First-principles data

Ge(100)-(2×1), with one Cl on each dimer atom, after adsorbing 0.8 O per nm², 1.28 nm² cell by r2SCAN+rVV10 (remark: a rebuilt layer, which a real surface needn't reach; from a provisional projection) -> ICOHP_avg,before of retained Ge–Ge back bonds for surface Ge that ends up bonded to 1 added O -5.19 eV, ICOHP_avg,after of retained Ge–Ge back bonds for surface Ge coordinated by 1 added O -5.29 eV